Calculated properties

Pb₁₂Ti₁₀NbTcO₃₆ in Fmm2, No. 42 | r2SCAN | incompressibility: 79 GPa
CsBa₆HfRu₄O₁₈ in R3m, No. 160 | r2SCAN+rVV10 | density: 6.38 g/cc | energy above the convex hull of competing phases: 24 meV atom⁻¹ | cohesion energy: 5.66 eV/atom
CsScSe2 in P63/mmc, neutral Se vacancy | r2SCAN+rVV10 | change in net spin moment caused by a single vacancy: 1.02 μ_B
Mg₃VO₄ in Cmmm, No. 65 | r2SCAN+U | largest atomic magnetic moment: 2.20 μ_B | μ0M: 0.00 T | E(lowest non-FM order) − E(FM): -139 meV per magnetic atom